Simulation summary

| formula | space group | functional | remark | enthalpy of mixing ΔH_mix from the Fm-3m end members ZrN and ScN [meV per atom] |
|---|---|---|---|---|
| cubic N4Sc3Zr | Pm-3m, No. 221 | MS2 | doubtful: it includes the strain energy of another functional's geometry | -40.51 |